| Crystal | System | Theory | Remark | Work function shift relative to the uncoated surface [eV] |
|---|---|---|---|---|
| clean Cu(111) single-crystal surface | ordered monolayer of the alkyne C10H18 (R-C≡CH → RCC* + ½ H2, R = octyl), 5.21 molecules/nm², 2 per cell | rev-vdW-DF2 | this kind of calculation missed its lab check; such changes were mostly too negative | -1.95 |